DFT results

formula & space group & system & experimental value & functional & remark & result \\
\hline
Au2Zn2In & P4/mbm & (100) surface, 7.8 Å film & - & r2SCAN+SOC & - & electronic density of states near the Fermi level (within about 0.2 eV) 0.323 states/eV per atom \\
SrMo6PS7 & R-3 & far pair & - & r²SCAN & - & electronic density of states near the Fermi level (within about 0.4 eV) 0.468 states/eV per atom \\
SbSe$_{2}$ & - & point defect Bi$_{\mathrm{Sb}}$ in a sheet, 1 of 12 replaced & - & TASK & - & vacuum work function 5.34 eV \\
Sr$_{2}$SeBr$_{2}$ & #166 & - & - & PBEsol+D3(BJ)+SOC & - & hole effective mass (harmonic mean over directions) 0.885 m_e \\
Sc6Al2O & Fm-3m & N substituting for O, 1 in 4 & - & r2SCAN+rVV10 & - & electronic density of states near the Fermi level (within about 0.4 eV) 0.921 states/eV per atom \\
MgTe & R-3m & sheet, 2 layers & bulk MgTe (phase not stated): band gap = 3.49 eV & GW (G0W0@r2SCAN) & - & computed band gap E$_{g}$ 4.24 eV \\
InSiTe3 & C2/m & - & - & LDA & - & hole effective mass (harmonic mean over directions) 0.390 m_e \\
Sc$_{2}$CrF$_{8}$ & #12 & (110) surface plane, 15.3 Å thick & - & PET-OMat-S (machine-learned potential) & - & specific surface energy 0.53 J/m² \\
NbV$_{6}$Mo$_{2}$ & - & (001) thin film, thickness t ≈ 9 Å (ordered-cell indices), Cr substitution at the outermost V sites & - & HSE & - & vacuum work function 3.95 eV \\
chalcopyrite AgGaS$_{2}$ & #122 & (110) surface plane, 16.0 Å thick & - & GGA-PBEsol & - & specific surface energy 0.42 J/m² \\
NbGe & P213 & (001) surface, 10.2 Å film & - & HSE & - & computed band gap E$_{g}$ 0.00 eV \\
Te$_{4}$O$_{9}$ & #148 & point defect Nb$_{\mathrm{Te}}$ (6-fold site), 1 of 8 replaced & - & HLE17 & - & net μ$_{spin}$ per cell 0.980 Bohr magnetons; max. atomic spin moment m$_{s}$ 0.071 Bohr magnetons \\
CoNi$_{5}$ & #65 & - & - & r²SCAN & - & lattice constant a 3.489 angstrom; unit-cell parameter b 10.45 angstrom; unit-cell edge length c 3.475 angstrom; theoretical density 9.240 g/cc; ⟨d$_{NN}$⟩ 2.451 angstrom; smallest interatomic separation 2.445 angstrom \\
BaTiPt & #129 & - & - & LDA & - & electronic density of states near the Fermi level (within about 0.4 eV) 1.111 states/eV per atom \\
RuB2 & Pmmn & Sb substituting for Ru, 1 in 8 & - & MS2 & - & electronic density of states near the Fermi level (within about 0.4 eV) 0.296 states/eV per atom \\
WFe2Al & P4/mmm & In substituting for Al, 1 in 8 & - & PBEsol+DMFT & doubtful: the result may owe much to the strain of another method's geometry & largest long-lived d-shell local moment in the paramagnetic state 0.614 Bohr magnetons; largest instantaneous d-shell magnetic moment 1.784 Bohr magnetons \\
Ti$_{2}$AgAl$_{3}$ & #166 & neutral point defect He$_{\mathrm{i}}$, supercell size: 24 atoms & - & GGA-PBEsol & - & maximum displacement of a host atom from its unrelaxed position 0.188 angstrom \\
MgPt3 & Pm-3m & (311) surface, 10.6 Å film & - & HISS & - & computed band gap E$_{g}$ 0.00 eV \\
Ni$_{5}$SnSe$_{2}$ & #139 & - & - & HSE & doubtful: it includes the strain energy of another functional's geometry & E$_{form}$ -0.29 eV per atom \\
Mo5S7SeTe2 & Cm & sheet, 1 layer & - & HISS & - & computed minimum direct band gap 2.002 eV \\
Sr$_{2}$NiGe$_{2}$ & #12 & - & - & LDA & - & electronic density of states near the Fermi level (within about 0.4 eV) 0.631 states/eV per atom \\
TiVO4 & I41md & - & - & HSE & doubtful & computed band gap E$_{g}$ 1.76 eV \\
DyCd2 & P6/mmm & - & - & GGA-PBEsol & - & electronic density of states near the Fermi level (within about 0.2 eV) 2.674 states/eV per atom; average v$_{F}$ 1.320 10⁵ m/s; spin polarisation in the vicinity of the Fermi level -75.88 %; max. atomic spin moment m$_{s}$ 4.655 Bohr magnetons \\
Ti$_{2}$V$_{2}$AlN$_{3}$ & #194 & point defect O$_{\mathrm{N}}$ (next to 6 Ti), x_O = 16.7% & - & r²SCAN & - & lattice constant a 2.946 angstrom; unit-cell edge length c 22.82 angstrom; ⟨d⟩ from the doped site to its 6 NNs 2.199 angstrom; relative change in volume per atom 0.678 % \\
La$_{2}$ZnCrO$_{6}$ & #148 & point defect Sb$_{\mathrm{Zn}}$, 1 of 4 replaced & - & GGA-PBEsol & - & net μ$_{spin}$ per cell 11 Bohr magnetons; max. atomic spin moment m$_{s}$ 2.220 Bohr magnetons \\
PdCoNiAuIn$_{6}$ & #6 & - & - & r²SCAN & - & mean atomic volume 19.3 Å3/atom \\
HfMn$_{3}$Pt$_{12}$ & #123 & neutral point defect V$_{\mathrm{Pt}}$ (site 3 of 5), supercell size: 32 atoms & - & r²SCAN & - & average nearest-neighbor outward relaxation at the defect site -0.029 angstrom; maximum displacement of a host atom from its unrelaxed position 0.050 angstrom \\
MgZn$_{6}$Se$_{5}$Te$_{2}$ & #160 & neutral point defect V$_{\mathrm{Te}}$ (next to 4 Zn), supercell size: 42 atoms & - & AM05 & - & computed largest gap near E$_{F}$ 0.277 eV; computed ε(lowest unoccupied) − ε(highest occupied) 0.277 eV \\
LaAu$_{2}$Ag$_{2}$ & #139 & (100) surface plane, 6.0 Å thick & - & WC & - & electronic density of states near the Fermi level (within about 0.2 eV) 0.499 states/eV per atom \\
MnRh$_{2}$S$_{4}$ & #141 & point defect Pd$_{\mathrm{Rh}}$, 1 of 8 replaced & - & HSE & - & computed largest gap near E$_{F}$ 0.726 eV; computed ε(lowest unoccupied) − ε(highest occupied) 0.000 eV \\
NiGe$_{4}$ & #125 & - & - & N12 & doubtful: it includes the strain energy of another functional's geometry & E$_{form}$ -0.14 eV per atom \\
MgHgTe$_{2}$ & #156 & (11-20) surface plane, 9.2 Å thick & - & rev-vdW-DF2 & - & electron affinity χ 4.20 eV \\